Computed values

Compound & Symmetry & System & Method & Result \\
\hline
ordered GaTe0.5Se0.5 & - & 2D sheet, two layers, turned 180°, Te over a hollow & PBE+D3(BJ) & adhesion energy between the two layers 0.305 J m-2 \\
ordered MgSn0.5Ge0.5O3 & Pm & 2 + 2 superlattice & PBE0@PBE & calculated band gap E_g 2.48 eV \\
CdCl2 & - & 2D sheet, two layers, turned 180°, Cl over a deeper Cl & HSE03 & conduction band minimum below the vacuum level 3.85 eV \\
Ru4Ir2CoNi & P4/mmm & 1 + 1 superlattice & PBE & mean atomic volume 13.2 Å³/atom \\
NbS2 & - & 2D sheet, two layers, turned 180°, S over a hollow & vdW-DF-cx & WF 6.22 eV \\
HfTiGe2 & Amm2 & - & MS2 & mean density of states in a window of roughly ±0.4 eV centred on E_F 0.490 states/eV per atom \\
WSeS & P-6m2 & 2 + 2 superlattice & PBE & hole effective mass (harmonic mean over directions) 0.709 mₑ \\
IrO2 & - & 2D sheet, two layers, turned 180°, O over O & LDA & WF 6.61 eV \\